crystal	case	theory	remark	core-level C 1s binding-energy shift (relative to C bonded to 3 H and C in gaseous Hacac, a mean over 2 such atoms) [eV]
surface-fluorinated monoclinic HfO2(001) bearing 7.6 bridging fluorine atoms per square nanometer	C atom (bonded to 3 H and C; one of 2 alike) of intact adsorbed acetylacetone (enol), θ = 0.95 nm⁻²	PBEsol ΔSCF on r2SCAN+rVV10 geometries	not checked against measurements; one of several forms of this termination; the surface is metastable, as it has a lower form	0.06